DFT results

Crystal & Symmetry & System & Theory & Result \\
\hline
Mo₂IrPt₅ & Amm2 & (001) biaxial strain, ε = -1% & PBEsol & DOS within ~0.2 eV of EF 0.863 states/eV per atom; energy relative to the unstrained structure 5.081 meV per atom; direction-averaged in-plane stress σip (positive for tension) -5.405 GPa \\
Mo2N & I41/amd & - & rMGGAC & DOS within ~0.2 eV of EF 0.663 states/eV per atom \\
Al₃BN₂P₂ & P3m1 & - & vdW-DF2 & DOS within ~0.2 eV of EF 0.035 states/eV per atom \\
CaVCrB6 & Imm2 & +1.6% biaxial strain in the (001) plane, other dimensions held & r2SCAN & DOS within ~0.2 eV of EF 0.394 states/eV per atom; energy relative to the unstrained structure 7.371 meV per atom; direction-averaged in-plane stress σip (positive for tension) 7.541 GPa \\
CrTiSiC3 & P3m1 & on the lattice of WTiSiC3 & MS-PBEl & DOS within ~0.2 eV of EF 0.175 states/eV per atom; degree of spin polarisation around EF 99.56 %; max. atomic spin moment ms 2.150 Bohr magnetons \\
ScCr₂Ge₂ & I4/mmm & -1.5% (001) biaxial strain, out-of-plane dimension fixed & HSE06 & DOS within ~0.2 eV of EF 0.248 states/eV per atom; max. atomic spin moment ms 3.525 Bohr magnetons; energy relative to the unstrained structure 5.187 meV per atom; direction-averaged in-plane stress σip (positive for tension) -3.289 GPa \\
PdNi2CoIn2 & Cmmm & - & PBEsol+SOC & DOS within ~0.2 eV of EF 1.042 states/eV per atom; max. atomic spin moment ms 2.085 Bohr magnetons; largest single-atom μ_orb (magnitude) 0.249 Bohr magnetons \\
AuAg₂Sn₄ & C2/m & (001) biaxial strain, ε = -3% & vdW-DF2 & DOS within ~0.2 eV of EF 0.383 states/eV per atom \\
Pd3FePt4 & P4/mmm & - & PBEsol+SOC & DOS within ~0.2 eV of EF 1.313 states/eV per atom; max. atomic spin moment ms 2.939 Bohr magnetons; largest single-atom μ_orb (magnitude) 0.061 Bohr magnetons \\
Al₅As₂Sb₃ & R3̄m & - & BEEF-vdW & DOS within ~0.2 eV of EF 0.395 states/eV per atom \\
CuAu₅ & C2/m & - & r2SCAN & DOS within ~0.2 eV of EF 0.270 states/eV per atom \\
CaAuSb & P6₃mc & (101̄0) biaxial strain, ε = +1.6% & rVV10 & DOS within ~0.2 eV of EF 0.096 states/eV per atom \\
Mn₄FePtNi₄ & P4mm & +1.6% (001) biaxial strain, out-of-plane dimension fixed & AM05 & DOS within ~0.2 eV of EF 0.847 states/eV per atom; degree of spin polarisation around EF -31.48 %; max. atomic spin moment ms 3.461 Bohr magnetons \\
Sc₂OS₂ & P4/nmm & - & LDA & DOS within ~0.2 eV of EF 0.203 states/eV per atom \\
TiNb₆ & I4/mmm & - & r2SCAN & DOS within ~0.2 eV of EF 1.600 states/eV per atom \\
cobalt monotelluride (CoTe) & I4/m & - & r2SCAN & DOS within ~0.2 eV of EF 0.724 states/eV per atom; GH 39.72 GPa; aggregate Young's modulus Y (VRH) 104.9 GPa; elastic constant C11 123.4 GPa; elastic constant C12 86.52 GPa; elastic constant C13 64.96 GPa \\
Al2W3Ni & C2 & at 8 GPa & r2SCAN & DOS within ~0.2 eV of EF 0.695 states/eV per atom \\
cubic Laves phase HfW₂ & - & at the lattice parameters of TaW₂ & HSE06 & DOS within ~0.2 eV of EF 0.297 states/eV per atom \\
MgCd₃Te₄ & Pm3̄m & - & HSE06 & DOS within ~0.2 eV of EF 0.193 states/eV per atom \\
W₂CoNi₄Cu & P4/mmm & - & TM & DOS within ~0.2 eV of EF 1.876 states/eV per atom \\
Fe₇Pd & Pmmm & - & rVV10 & DOS within ~0.2 eV of EF 0.970 states/eV per atom; degree of spin polarisation around EF -21.82 %; GH 65.36 GPa; aggregate Young's modulus Y (VRH) 172.9 GPa; max. atomic spin moment ms 2.854 Bohr magnetons; MAE per atom (> 0 for easy axis) 0.014 meV per atom \\
Ir₃PtCu & R3m & at a pressure of 2.5 GPa & TM & DOS within ~0.2 eV of EF 1.116 states/eV per atom \\
TiNbV₂N₄ & P4/mmm & +2% (110) biaxial strain, out-of-plane dimension fixed & MVS & DOS within ~0.2 eV of EF 0.731 states/eV per atom \\
Sb4AlP5 & I-4m2 & - & r2SCAN & DOS within ~0.2 eV of EF 0.333 states/eV per atom \\